Calculations on IrAl3 in P63/mmc with PET-OMat-S (machine-learned potential) yield an E_f of -0.68 eV atom⁻¹.

Calculations on Ni3Bi2Te2 in C2/m with HSE06 (remark: doubtful: it includes the strain energy of another functional's geometry) yield an E_f of -0.19 eV atom⁻¹.